First-principles data

Task: estimate the r2SCAN result for ZnIn2Ga6 (space group P2/m).
Answer: real part of the dielectric function at 633 nm -41 and imaginary permittivity ε″ at 633 nm 28

Q: What does r2SCAN give for La₂Ir₅P₂ (space group P4/mmm, #123)?
A: The real part of the dielectric function at 633 nm is -1.1 and the imaginary permittivity ε″ at 633 nm is 25.

Task: estimate the r2SCAN result for TaV₃Ga₂ (space group C2/m, #12).
Answer: real part of the dielectric function at 633 nm 4.6 and imaginary permittivity ε″ at 633 nm 24

Task: estimate the r2SCAN result for NiSb₃ (space group Im3̄, #204).
Answer: real part of the dielectric function at 633 nm -2.2 and imaginary permittivity ε″ at 633 nm 26

Task: estimate the r2SCAN result for Hf₂AuC (space group P6₃/mmc, #194).
Answer: real part of the dielectric function at 633 nm -1.8 and imaginary permittivity ε″ at 633 nm 14

Q: What does r2SCAN give for Nb6C3N (space group R3)?
A: The real part of the dielectric function at 633 nm is 3.8 and the imaginary permittivity ε″ at 633 nm is 27.

Task: estimate the r2SCAN+rVV10 result for Sr₄Pd₂Bi₅ (space group P2/m, #10).
Answer: real part of the dielectric function at 633 nm -0.11 and imaginary permittivity ε″ at 633 nm 11

Task: estimate the r2SCAN result for SrAu₄Sn (space group F4̄3m, #216).
Answer: real part of the dielectric function at 633 nm 8.0 and imaginary permittivity ε″ at 633 nm 27

Q: What does r2SCAN give for Mg2RhPt5 (space group Pbam)?
A: The real part of the dielectric function at 633 nm is -15 and the imaginary permittivity ε″ at 633 nm is 23.

Q: What does r2SCAN give for Sc2Pd5Au5 (space group C2/m)?
A: The real part of the dielectric function at 633 nm is 2.1 and the imaginary permittivity ε″ at 633 nm is 23.

Q: What does r2SCAN give for Ti₃PdAl₂C (space group Fd3̄m, #227)?
A: The real part of the dielectric function at 633 nm is -1.8 and the imaginary permittivity ε″ at 633 nm is 18.

Task: estimate the r2SCAN result for Tb2RuGe2 (space group C2/m).
Answer: real part of the dielectric function at 633 nm 6.0 and imaginary permittivity ε″ at 633 nm 16